Computed values

According to r²SCAN+rVV10, rhombohedral Y2C(0001) deposited on cubic YP(100) has an ideal work of separation (W_sep) of 1.71 J/m^2, a shortest nearest-neighbour distance across the interface of 2.86 Å and a Φ(Y2C) − Φ(YP) of 0.0915 eV.

According to r²SCAN+rVV10 with HSE06 band edges, the rock-salt LiI(100)/tetragonal SnO(001) heterojunction has a valence band offset E_v(LiI) − E_v(SnO) of -1.93 eV and a conduction band offset E_c(LiI) − E_c(SnO) of 2.79 eV.

According to r²SCAN+rVV10, VN(100)/ML Sb2Te3 has an unrelaxed separation energy per unit area of 0.522 J/m^2, a monolayer–substrate separation of 3.07 Å, a contact work function of 3.79 eV and a vacuum level change (sheet-covered minus bare surface) of 0.404 eV.

At the r²SCAN+rVV10 level, β-Ag2MoO4(111) deposited on rhombohedral MgAl2Se4(0001) shows an ideal work of separation (W_sep) of 0.408 J/m^2, a shortest nearest-neighbour distance across the interface of 2.53 Å and an interfacial dipole energy of 1.67 eV.

At the r²SCAN+rVV10 with HSE06 band edges level, the cubic InSb(111)A/cubic HfO2(111) heterojunction shows a valence band offset E_v(InSb) − E_v(HfO2) of 4.19 eV and a conduction band offset E_c(InSb) − E_c(HfO2) of -1.16 eV.

At the r²SCAN+rVV10 level, hexagonal Al5C3N(0001) deposited on tetragonal AlInP2(112) [zincblende (110)] shows an ideal work of separation (W_sep) of 0.552 J/m^2, a shortest nearest-neighbour distance across the interface of 2.13 Å and an interfacial dipole energy of -1.04 eV.

At the r²SCAN+rVV10 with HSE06 band edges level, a rhombohedral Bi(01-12) contact to cubic BaSe(100) (remark: this method failed a lab check: a barrier's change between two metals on one substrate) shows an E_c − E_F at the interface of 1.48 eV and an E_F − E_v at the interface of 1.19 eV.

At the r²SCAN+rVV10 with HSE06 band edges level, a tetragonal CoPt(001) contact to orthorhombic AlGaN2(100) [wurtzite (11-20)] (remark: this method failed a lab check: a barrier's change between two metals on one substrate) shows an E_c − E_F at the interface of 1.88 eV and an E_F − E_v at the interface of 2.51 eV.

At the r²SCAN+rVV10 level, tetragonal TiAl(101) deposited on cubic V3Ge(100) shows an ideal work of separation (W_sep) of 3.90 J/m^2, a shortest nearest-neighbour distance across the interface of 2.60 Å and a Φ(TiAl) − Φ(V3Ge) of 0.212 eV.

At the r²SCAN+rVV10 level, P4/mbm Hf3Ge2(111) on P63mc AlN(10-10) (remark: this method failed a lab check: work of separation) shows an ideal work of separation (W_sep) of 2.77 J/m^2.

At the r²SCAN+rVV10 level, Fm-3m LiCl(100) on I-42d CuGaS2(110) shows an ideal work of separation (W_sep) of 0.338 J/m^2, a shortest nearest-neighbour distance across the interface of 2.41 Å and an interfacial dipole energy of -0.868 eV.

According to HSE06+SOC, an In0.1875Ga0.8125As0.25Sb0.75/In0.6875Al0.3125As0.1875Sb0.8125 heterostructure grown on GaSb(001) has a conduction band offset E_c(In0.6875Al0.3125As0.1875Sb0.8125) − E_c(In0.1875Ga0.8125As0.25Sb0.75) of 0.292 eV, a valence band offset E_v(In0.1875Ga0.8125As0.25Sb0.75) − E_v(In0.6875Al0.3125As0.1875Sb0.8125) of -0.0177 eV, a calculated energy gap of In0.1875Ga0.8125As0.25Sb0.75 of 0.313 eV and a calculated energy gap of In0.6875Al0.3125As0.1875Sb0.8125 of 0.587 eV.

According to r2SCAN, HoZrPt (P-62m) has an atomic volume of 22.5 Å³ per atom.

At the r²SCAN+rVV10 level, Fm-3m YP(100) on F-43m ZnSe(100) shows a shortest nearest-neighbour distance across the interface of 2.40 Å and an interfacial dipole energy of -0.878 eV.

According to r²SCAN+rVV10, Fm-3m KBr(100) on F-43m AgI(100) has an ideal work of separation (W_sep) of 0.239 J/m^2, a shortest nearest-neighbour distance across the interface of 2.82 Å and an interfacial dipole energy of -1.31 eV.

At the r²SCAN+rVV10 with HSE06 band edges level, the c-BN(111)A/rhombohedral B(10-11) heterojunction, coincidence cell 4 shows a valence band offset E_v(BN) − E_v(B) of -2.33 eV and a conduction band offset E_c(BN) − E_c(B) of 1.41 eV.